Calculated properties

With HSEsol, we obtain for NaBaAs (space group #194) a magnetic moment of 0.00 μB/atom. With r2SCAN meta-GGA, we obtain for potassium niobate (space group #194) a magnetic moment of 0.00 μB/atom.